Formula & Space group & Method & Remark & E$_{form}$ [eV atom⁻¹] \\
\hline
hexagonal AgCuN & P6$_{3}$/mmc, #194 & PBE & - & 0.79 \\
hexagonal LaAg$_{3}$Si$_{2}$ & P6/mmm, #191 & PBEsol & - & -0.18 \\
trigonal B$_{2}$CSe & P3m1, #156 & MACE-MPA-0 (machine-learned potential) & doubtful: it includes the strain energy of another functional's geometry & 0.22 \\
orthorhombic ordered PbS$_{0.75}$Se$_{0.25}$ & Imm2, #44 & PET-MAD-S 1.6 (machine-learned potential) & doubtful: it includes the strain energy of another functional's geometry & -0.66 \\